{"compound": "Mg3Pt2", "space_group": "Immm", "method": "r2SCAN meta-GGA", "ε2^inter(3 eV)": 14, "ε2^inter(5 eV)": 4.8}
{"compound": "NbWSeS3", "space_group": "Pm", "method": "r2SCAN+rVV10", "ε2^inter(3 eV)": 11, "ε2^inter(5 eV)": 12}
{"compound": "Sr3NiIn3Ge2", "space_group": "P-62m", "method": "r2SCAN meta-GGA", "ε2^inter(3 eV)": 13, "ε2^inter(5 eV)": 4.9}
{"compound": "La8Al2Sn", "space_group": "Immm", "method": "r2SCAN meta-GGA", "ε2^inter(0.5 eV)": 93, "ε2^inter(0.75 eV)": 59, "ε2^inter(1 eV)": 43, "ε2^inter(1.25 eV)": 39, "ε2^inter(1.5 eV)": 34, "ε2^inter(2 eV)": 21}
{"compound": "Pt8Zn2Si", "space_group": "C2/m", "method": "r2SCAN meta-GGA", "ε2^inter(0.5 eV)": 93, "ε2^inter(0.75 eV)": 63, "ε2^inter(1 eV)": 54, "ε2^inter(1.25 eV)": 39, "ε2^inter(1.5 eV)": 30, "ε2^inter(2 eV)": 22}
{"compound": "Sr2RhPd3In4", "space_group": "P-4m2", "method": "r2SCAN meta-GGA", "ε2^inter(0.5 eV)": 110, "ε2^inter(0.75 eV)": 57, "ε2^inter(1 eV)": 34, "ε2^inter(1.25 eV)": 26, "ε2^inter(1.5 eV)": 18, "ε2^inter(2 eV)": 10}
{"compound": "Ag3Ga8", "space_group": "Pm-3m", "method": "r2SCAN meta-GGA", "ε2^inter(3 eV)": 7.3, "ε2^inter(5 eV)": 3.1}
{"compound": "RhIrZnSi", "space_group": "F-43m", "method": "r2SCAN meta-GGA", "ε2^inter(3 eV)": 14, "ε2^inter(5 eV)": 7.4}
{"compound": "Ag5TeO6", "space_group": "C2/m", "method": "r2SCAN meta-GGA", "ε2^inter(3 eV)": 2.5, "ε2^inter(5 eV)": 3.0}
{"compound": "cubic perovskite PbVO3", "method": "r2SCAN+U", "ε2^inter(0.5 eV)": 3.3, "ε2^inter(0.75 eV)": 1.0, "ε2^inter(1 eV)": 0.33, "ε2^inter(1.25 eV)": 0.11, "ε2^inter(1.5 eV)": 0.06, "ε2^inter(2 eV)": 1.7}
{"compound": "Ba2Pd5Sb4", "space_group": "Fmmm", "method": "r2SCAN+rVV10", "ε2^inter(0.5 eV)": 41, "ε2^inter(0.75 eV)": 35, "ε2^inter(1 eV)": 34, "ε2^inter(1.25 eV)": 25, "ε2^inter(1.5 eV)": 16, "ε2^inter(2 eV)": 13}
{"compound": "NbGe2", "space_group": "Fddd", "method": "r2SCAN meta-GGA", "ε2^inter(0.5 eV)": 35, "ε2^inter(0.75 eV)": 18, "ε2^inter(1 eV)": 21, "ε2^inter(1.25 eV)": 22, "ε2^inter(1.5 eV)": 31, "ε2^inter(2 eV)": 29}
{"compound": "LaYNi2", "space_group": "Amm2", "method": "r2SCAN meta-GGA", "ε2^inter(0.5 eV)": 65, "ε2^inter(0.75 eV)": 38, "ε2^inter(1 eV)": 27, "ε2^inter(1.25 eV)": 26, "ε2^inter(1.5 eV)": 20, "ε2^inter(2 eV)": 20}
{"compound": "La3Zn3Ga8", "space_group": "C2/m", "method": "r2SCAN meta-GGA", "ε2^inter(3 eV)": 17, "ε2^inter(5 eV)": 6.9}
{"compound": "ScWB2", "space_group": "P2/c", "method": "r2SCAN meta-GGA", "ε2^inter(0.5 eV)": 48, "ε2^inter(0.75 eV)": 28, "ε2^inter(1 eV)": 22, "ε2^inter(1.25 eV)": 22, "ε2^inter(1.5 eV)": 19, "ε2^inter(2 eV)": 19}
{"compound": "BaRh2Al9", "space_group": "P6/mmm", "method": "r2SCAN meta-GGA", "ε2^inter(0.5 eV)": 7.3, "ε2^inter(0.75 eV)": 7.9, "ε2^inter(1 eV)": 15, "ε2^inter(1.25 eV)": 16, "ε2^inter(1.5 eV)": 20, "ε2^inter(2 eV)": 39}